Calculated properties

crystal  case  functional  remark  Ga 1s XPS binding energy shift (initial-state approximation) referenced to the mean of all Ga sites in the defect-free film [eV]  initial-state gallium 1s core-electron binding energy minus that of the same atom without the defect [eV]
amorphous indium gallium zinc oxide with an atomic ratio of In:Ga:Zn = 1:3:2  Ga atom (bonded to 4 O; 3.44 Å from the defect) at an O vacancy holding one H (charge +1; as H on metal; the missing O was bonded to 3 Ga; nearest metals Ga at 1.8 Å, Ga at 1.8 Å, Ga at 3.3 Å, Ga at 3.4 Å and Ga at 3.4 Å)  r2SCAN  not checked against measurements; a learned potential made the glass; without the cell's charged background, about 0.2 eV higher per unit of positive charge; with the core hole its sign may differ  -0.09  -0.14